tetragonal (P42/nmc) Hf0.5Zr0.5O2 with Al on 12.5% of the cation sites and compensating vacancies on 3.12% of the O sites, clamped to the polar phase's (111) plane at +2% biaxial strain, in its own lowest orientation, one quasi-random Hf14Zr14Al4O62 cell by r2SCAN+rVV10 (remark: this method missed its lab check; the tetragonal cell is distorted, and is tetragonal only on average) => relative energy ΔE (vs. monoclinic film) -33.0 meV per formula unit